{"formula": "(110) half-Heusler ErAuSn surface", "case": "thickness t = 4.7 Å", "xc": "PBEsol", "total magnetic moment per atom [μ_B/atom]": 0.87}
{"formula": "(100) monoclinic Nb3Ni5Sb5 surface", "sg": "C2, #5", "case": "thickness t = 4.6 Å", "xc": "HISS+SOC", "remark": "doubtful: it includes the strain energy of another functional's geometry", "surface formation energy [J/m2]": 1.64}
{"formula": "tetragonal Cu2ZnBr4", "sg": "P-42m, #111", "case": "substitutional Pb impurity at the Cu site (Pb_Cu), 1 of 8 replaced", "xc": "r2SCAN", "lattice parameter c [Å]": 5.756, "average of the 4 shortest interatomic distances from the doping site [Å]": 2.993, "relative change in volume per atom [%]": 7.015}
{"formula": "tetragonal Y5ScCu4", "sg": "P4/mmm, #123", "case": "neutral Sc-on-Cu antisite defect (Sc_Cu) (site 1 of 2), 40 atoms/cell", "xc": "BEEF-vdW", "average DOS within approximately ±0.4 eV of the Fermi level [states/eV per atom]": 1.082}